Computed values

| Crystal | System | Method | Remark | Result |
|---|---|---|---|---|
| amorphous In-Zn oxide (In:Zn = 1:2) | O atom (of those within 4 Å) whose 1s level changes most at an O vacancy (charge +2) | HSE06 ΔSCF on r2SCAN geometries | not checked against measurements; a learned potential made the glass; some sites aren't minima in HSE06; some sites include a lasting rearrangement of the glass | 1-standard-deviation spread of the O 1s XPS chemical shift over 31 sites 0.36 eV |
| amorphous In-Ga-Zn-O (In:Ga:Zn = 2:1:2) | hydroxyl's O at interstitial H (charge +1) | r2SCAN ΔSCF | a learned potential made the glass; some sites aren't minima in HSE06; some sites include a lasting rearrangement of the glass | 1-standard-deviation spread of the O 1s XPS chemical shift over 28 sites 0.38 eV |
| amorphous In-Ga oxide (In:Ga = 1:1) | O atom (of those within 4 Å) whose 1s level changes most at an O vacancy holding one H (charge +1) | HSE06 ΔSCF on r2SCAN geometries | not checked against measurements; a learned potential made the glass; some sites aren't minima in HSE06; some sites include a lasting rearrangement of the glass | 1-standard-deviation spread of the O 1s XPS chemical shift over 24 sites 0.46 eV |
| a-InGaZnO4 obtained at a quenching rate of 3 K ps⁻¹ | O atom (of those within 4 Å) whose 1s level changes most at an O vacancy holding one H (charge +1) | LAK ΔSCF on r2SCAN geometries | not checked against measurements; a learned potential made the glass; some sites include a lasting rearrangement of the glass | 1-standard-deviation spread of the O 1s XPS chemical shift over 24 sites 0.46 eV |